Computed values

DFT (PBEsol) predicts that Mn₅PtNi₂ (I4/mmm) (remark: doubtful) has a theoretical density of 10.61 g/cc, a ⟨d_NN⟩ of 2.492 angstrom, a lattice parameter along the a axis of 3.591 angstrom, a c-axis lattice parameter of 14.24 angstrom and a Mn-site bond length averaged over the 12 nearest neighbours of 2.538 angstrom.

HSE06@PBE gives an atomically thin sheet of BiSbTe₃ an electron affinity (EA) of 4.06 eV.

GFN1-xTB (tight binding) predicts that Ga5N4Sb (R3m) (+1% biaxial strain in the (0001) plane, other dimensions held) has a strain energy per atom of 2.050 meV atom⁻¹ and a ⟨σ_∥⟩ (tension positive) of 2.098 GPa.

MACE-MPA-0 (machine-learned potential) gives TiRh₃ (Pm3̄m) ((110) in-plane biaxial strain of +1.2%) a strain energy per atom of 5.471 meV atom⁻¹ and a ⟨σ_∥⟩ (tension positive) of 4.980 GPa.

r2SCAN meta-GGA gives Mn₂Zr₂CGe₂ (I4/mmm) a magnetic moment of 0.93 μB per atom.

DFT (PBEsol) predicts that V₅MnFe₄ (P4/mmm) ((001) in-plane biaxial strain of +3%) has an average volume per atom of 11.7 Å^3/atom.

r2SCAN meta-GGA gives YSc2In2N5 (R3m) a lattice parameter along the a axis of 3.300 angstrom, a c-axis lattice parameter of 39.99 angstrom, a theoretical density of 6.318 g/cc, a ⟨d_NN⟩ of 2.309 angstrom, a smallest first-neighbour distance of indium of 2.326 angstrom and a d_max from In to its first coordination shell of 2.345 angstrom.

DFT (PBEsol) gives YCo3Ni2 (P6/mmm) (spins 120° order) a density of states within about 0.2 eV of the Fermi energy of 1.775 states/eV per atom and a largest on-site spin moment of 0.046 μ_B.

DFT (PBEsol) gives BaSrHfS₄ (Cmmm) ((001) in-plane biaxial strain of +1%) (remark: doubtful) a hole eff. mass (directional harmonic avg.) of 0.841 m₀.

RPA@r²SCAN gives Ir₅Ag (P4/mmm) an E_f of 0.13 eV per atom.

MACE-MPA-0 (machine-learned potential) predicts that Pb4CdSe5 (I4/mmm) has an elastic tensor component C44 of 13.14 GPa, a ν_H of 0.279, a longitudinal sound velocity v_l (polycrystalline) of 2.975 km s⁻¹, a S-wave velocity of the polycrystalline material of 1.647 km s⁻¹ and a Debye temperature from elastic wave velocities of 177.7 K.

DD-RSH-CAM predicts that Ta2O5 (C2/m) (-0.75% biaxial strain in the (010) plane) has a computed energy gap of 6.23 eV. When unstrained Ta2O5 (phase not stated) is measured, the band gap is 4.0 eV.

EAM (force field) gives Pd3PtCu4 (P4/mmm) (P4/mmm order with 33% unlike pairs) a ΔE relative to the Im3̄m configuration of -17.71 meV atom⁻¹.

r2SCAN meta-GGA gives Mg2NiGaO6 (R3) (+1% biaxial strain in the (0001) plane) a lattice parameter along the a axis of 5.069 angstrom, a c-axis lattice parameter of 12.99 angstrom, a theoretical density of 4.703 g/cc, a ⟨d_NN⟩ of 1.914 angstrom, a smallest first-neighbour distance of oxygen of 1.866 angstrom and a d_max from O to its first coordination shell of 2.121 angstrom.

r2SCAN meta-GGA predicts that Pd₂Cd (C2/m) (lattice fixed to that of Pd₂In) has a ⟨d_NN⟩ of 2.782 angstrom and a Cd-site bond length averaged over the 12 nearest neighbours of 2.874 angstrom.

r2SCAN meta-GGA gives Mo₆SnSi (P4/mmm) a theoretical density of 9.565 g/cc, a ⟨d_NN⟩ of 2.698 angstrom, a lattice parameter along the a axis of 4.360 angstrom, a c-axis lattice parameter of 6.597 angstrom and a Sn-site bond length averaged over the 12 nearest neighbours of 2.902 angstrom.